Simulation summary

crystal, system, theory, remark, "E_f + Em (lowest formation energy, long-range migration barrier), q = +1 [eV]"
hydrogen interstitial (H_i) in amorphous In-Si oxide with In:Si = 14:1, "EF at CBM, ½H2 as reference state, 152-atom structure no. 6", r2SCAN meta-GGA, "a learned potential made the glass; the activation energy is too high, to judge by measurements on In-Ga-Zn oxides", -0.39
interstitial H in non-crystalline In2O3, "EF at CBM, ½H2 as reference state, 180-atom structure no. 6", DD-PBE0, "a learned potential made the glass; the activation energy is too high, to judge by measurements", -0.04
interstitial H in amorphous In-Ga-Zn-O with an In:Ga:Zn atomic ratio of 2:1:3, "mean over samples, Fermi level at the conduction band minimum, against ½H2", HSE06 (relaxed in HSE06), "a learned potential made the glass; the activation energy is too high, to judge by measurements", 0.11
interstitial H in amorphous In-Ge oxide (In:Ge = 5:1), "155-atom sample no. 3, Fermi level at the conduction band minimum, against ½H2", HSE06 hybrid DFT, "a learned potential made the glass; the activation energy is too high, to judge by measurements on In-Ga-Zn oxides", 0.00